Calculated properties

HISS predicts that N on O's site near the interface of SiO2 on Si(001) (0.5 Å into the amorphous SiO2 from interface 2, at a site bonded to 2 Si) (remark: one site in one model; one charge is only metastable; includes a wider rearrangement of the stack; the same calculation in HSE06 missed its lab check) has an ε(+1/0) − E_VBM, Si of -0.64 eV.
HSE06 hybrid DFT predicts that an O vacancy near the interface of HfO2/SiO2 on Si(001) (model 2) (amorphous SiO2 at its second interface with HfO2 (interface 3), 0.1 Å into the SiO2, site with 1 bonds to Hf and 1 to Si) (remark: one site in one model; a nearby site is lower; a lower state of another sort isn't counted; includes a wider rearrangement of the stack; not converged with the cell's size; this method missed its lab check) has an ε(+2/0) − E_VBM, Si of 0.64 eV, a depth of the (+2/0) transition level below the Si conduction band edge of 0.49 eV, an ε(+2/0) − E_VBM, a-HfO2 of 3.38 eV, a trap depth below the conduction band of amorphous HfO2, +2/0 transition of 2.17 eV, an ε(+2/0) − E_VBM, a-SiO2 of 4.22 eV and a trap depth below the conduction band of amorphous SiO2, +2/0 transition of 3.25 eV.
r2SCAN meta-GGA predicts that an H-decorated V_Si near the Si2N2O/Si(001) interface (3.5 Å deep in Si, measured from interface 1) (remark: one site in one model; a broken-symmetry spin state; the same calculation in HSE06 missed its lab check) has an ε(0/-1) − E_VBM, Si of 0.57 eV.
HSE06 hybrid DFT predicts that interstitial H near the interface of Hf0.5Zr0.5O2/SiO2 on Si(001) (0.6 Å into the amorphous SiO2 from interface 2, the first interface of SiO2 with Hf0.5Zr0.5O2, bonded to 1 O at charge +1, bonded to 1 Hf at charge -1) (remark: one site in one model; one charge is only metastable; the H stays a proton, with its electrons on the stack's own atoms; this method missed its lab check) has an ε(+1/0) − E_VBM, Si of 1.32 eV, a depth of the (+1/0) transition level below the Si conduction band edge of -0.20 eV, an ε(+1/0) − E_VBM, a-SiO2 of 4.85 eV, a trap depth below the conduction band of amorphous SiO2, +1/0 transition of 2.63 eV, an ε(+1/0) − E_VBM, a-Hf0.5Zr0.5O2 of 4.43 eV and a trap depth below the conduction band of amorphous Hf0.5Zr0.5O2, +1/0 transition of 0.88 eV.
HSE06 hybrid DFT gives an H-decorated V_Si near the Si3N4/Si(001) interface (1.2 Å deep in Si, measured from interface 1) (remark: one site in one model; one charge is only metastable; includes a wider rearrangement of the stack; this method missed its lab check) an ε(-1/-2) − E_VBM, Si of 3.88 eV and an ε(-1/-3) − E_VBM, Si of 3.22 eV.
HSE06 hybrid DFT predicts that near-interface B_Si in the Si4O5N2/Si(001) system (1.1 Å deep in Si, measured from interface 1) (remark: one site in one model; this method missed its lab check) has an ε(+1/-1) − E_VBM, Si of 0.62 eV.